Formula & Symmetry & Case & Functional & Remark & Result \\
\hline
Sr15B4N14 & P4, tetragonal & neutral N-site vacancy (V_N) & r2SCAN & - & net magnetic moment of the vacancy supercell relative to the pristine supercell 1 μ_B \\
(001)-oriented GaZn8LiSe2S8 surface & P2/m, monoclinic & - & r2SCAN+rVV10 & - & semi-local DFT ionization potential (IP) 6.38 eV; electron affinity at the semilocal level 4.40 eV \\
B2AsP & P3m1, trigonal & - & r2SCAN+rVV10 & - & bulk modulus K 157 GPa \\
HfC2N4 & Pbcn, orthorhombic & - & r2SCAN & - & density ρ 3.80 g cm⁻³; energy relative to competing phases 25 meV/atom; cohesive energy of the solid 6.45 eV atom⁻¹ \\
LaBC7 & Cmcm & - & r2SCAN & - & density ρ 3.68 g cm⁻³; energy relative to competing phases 74 meV/atom; cohesive energy of the solid 7.19 eV atom⁻¹; electronic DOS g(EF) 0.23 per eV per atom \\
(001)-oriented triclinic NbS3 surface & - & against: TiO2 & HSE06, with the vacuum from r2SCAN+rVV10 & - & ionization potential from the HSE06 hybrid functional 5.33 eV; electron affinity χ calculated with HSE06 4.24 eV \\
C15b Laves phase SnCu4Mg & - & - & r2SCAN & - & ΔEf -0.12 eV atom⁻¹ \\
CrLiSiO4 & P4122, tetragonal & - & r2SCAN+U & - & net magnetic moment μ 0.00 μB per atom \\
calcium nitride Ca3N2 & C2/m, monoclinic & - & r2SCAN & - & Wulff-shape surface energy Σγ_hkl A_hkl/ΣA_hkl 0.66 J/m²; largest {hkl} Wulff area fraction 44 %; equilibrium morphology flatness 1.86; particle elongation (Gibbs–Wulff construction) 1.11; degree of sphericity of the equilibrium crystal habit 0.83; formation energy of a 5-nanometer particle -0.795 eV atom⁻¹ \\
Sr5MgAl2(BO3)6 & R-3 & - & r2SCAN & - & ΔEf -3.02 eV atom⁻¹ \\
CaTiGe & P4/nmm & - & r2SCAN & - & largest atomic magnetic moment 1.07 μ_B; net magnetization 0.27 T; abs((N_↑ − N_↓)/(N_↑ + N_↓)) at EF 65 %; FM stabilisation energy against the most favourable competing order 5 meV per magnetic atom \\
TcMo7Zn23CuN32 & Cm, monoclinic & - & r2SCANh & - & ΔEf -0.31 eV atom⁻¹ \\
lutetium nickel germanide Lu2NiGe6 & C2/m, monoclinic & - & BEEF-vdW & - & V/N 18.9 Å^3/atom \\
TcZr7Pb7BaO24 & R3, rhombohedral & - & r2SCAN & the magnetic order is undecided & largest atomic magnetic moment 1.70 μ_B; net magnetization 0.06 T \\
Cs2AgYCl6 & Fm-3m & - & an optimally tuned hybrid (PBE-based) & - & tuned short-range exact-exchange mixing parameter 45.3 %; second central moment of the Wannier function used in the tuning procedure 1.70 Å² \\
lithium tungsten oxide Li2WO4 & Fd-3m, cubic & (111) surface & r2SCAN & - & γ_surf 0.64 J/m² \\
A15 GaMo3 & - & - & r2SCAN & - & bulk modulus K 244 GPa \\
VCa16Cs15I16Br32 & Cm, monoclinic & - & r2SCAN0 & the magnetic order is undecided & net magnetic moment μ 0.05 μB per atom \\
bismuth scandium oxide BiScO4 & P4/m, tetragonal & - & HSE06 & - & V/N 16.0 Å^3/atom \\
OsSi22O48P & C2, monoclinic & - & r2SCAN & the magnetic order is undecided & largest atomic magnetic moment 1.41 μ_B; net magnetization 0.04 T \\
Li2GeOSe2 & Cmc21, orthorhombic & - & r2SCAN & - & net magnetic moment μ 0.00 μB per atom \\
cobalt tin telluride Co2Sn3Te3 & R-3, rhombohedral & - & r2SCAN+rVV10 & - & V/N 23.5 Å^3/atom \\
(100)-oriented intermetallic YPt3Cu6Au3 surface & Imm2, orthorhombic & - & r2SCAN & - & work function Φ 4.56 eV \\
copper beryllium oxide Cu2Be3O5 & I-4m2, tetragonal & (102) surface & r2SCAN+U & may be polar & γ_surf 1.57 J/m² \\